First-principles data

Q: What does r2SCAN+rVV10 give for the (101) facet of tetragonal ReCr2O6 (#136) (8.0 Å thick layer)?
A: The maximum atom-resolved spin moment is 2.494 μB.

Q: What does HSE12 give for the (010) facet of fergusonite terbium tantalate (10.9 Å thick layer)?
A: The maximum atom-resolved spin moment is 5.918 μB.

Q: What does PBEsol+SOC give for monoclinic Cr2Ag2SbS6 (#12)?
A: The maximum atom-resolved spin moment is 2.672 μB and the largest orbital moment magnitude on any atom is 0.027 μB.

Q: What does OFR2 give for monoclinic americium(II) iodide (AmI2) (#14)?
A: The maximum atom-resolved spin moment is 6.827 μB.

Q: What does r2SCAN+rVV10 give for a two-dimensional crystal of Mn2CoO6?
A: The maximum atom-resolved spin moment is 2.680 μB.

Q: What does HISS give for the (010) surface of BaAgVTe3 (P21/m) (8.5 Å film)?
A: The maximum atom-resolved spin moment is 2.743 μB.

Q: What does r²SCAN give for monoclinic Ag2Cu3F8 (#12)?
A: The maximum atom-resolved spin moment is 0.779 μB.

Q: What does r²SCAN give for the point defect Ge_{O} (site 2 of 5) in beta-magnesium molybdate (1-in-32 replacement) (remark: doubtful: two programs disagree under PBEsol)?
A: The maximum atom-resolved spin moment is 0.434 μB.

Task: estimate the PBEsol+SOC result for tetragonal Ba2UMnS4O2 (#139).
Answer: maximum atom-resolved spin moment 4.076 μB and largest orbital moment magnitude on any atom 0.693 μB

Task: estimate the GGA-PBEsol result for the point defect Sr_{Nb}^× in monoclinic strontium iron niobate (Sr2FeNbO6) (#14) (40-atom host supercell) (remark: not the ground state; doubtful).
Answer: maximum atom-resolved spin moment 2.874 μB

Task: estimate the HISS result for trigonal Hf3CrAl2C2 (#156).
Answer: maximum atom-resolved spin moment 2.591 μB

Q: What does MS-PBEl give for rhombohedral CaMn2SnO6 (#146)?
A: The maximum atom-resolved spin moment is 4.326 μB.